Computed values

- TaIr2Cu (I4/mmm), -0.8% biaxial strain in the (001) plane: DFT (r2SCAN) (remark: without LO-TO splitting) top zone-centre optical mode 204 cm-1